Ga₂TeS₂ (I4₁md, no. 109) by r2SCAN, of the electrons alone, at long wavelengths => n_max − n_min 0.076, real part of the refractive index 2.454
NbS2ICl (P-1) by r2SCAN, of the electrons alone => n_max − n_min 0.497, real part of the refractive index 2.374
silver bismuth sulfide (R3̄m, no. 166) by r2SCAN, of the electrons alone => n_max − n_min 0.457, real part of the refractive index 3.874
CsIO₂F₂ (Cmcm, no. 63) by r2SCAN, of the electrons alone, at long wavelengths => n_max − n_min 0.149, real part of the refractive index 1.535
cadmium silicon phosphide chalcopyrite by r2SCAN, of the electrons alone, at long wavelengths => n_max − n_min 0.050, real part of the refractive index 3.098; vs experiment: size of the birefringence 0.051 (chalcopyrite, at 2066 nm, 300 K), refractive index 3.414 (at 632.8 nm, in the basal plane, 300 K)
antimony tribromide (R3̄, no. 148) by r2SCAN, of the electrons alone, at long wavelengths => n_max − n_min 0.237, real part of the refractive index 2.091; vs experiment: SbBr3 (orthorhombic): refractive index 1.74 (at 589 nm, 298 K); SbBr3 (phase not stated): size of the birefringence 0.05 (at 589 nm)
indium(I) iodide (Cmcm, no. 63) by r2SCAN, of the electrons alone => n_max − n_min 0.273, real part of the refractive index 3.018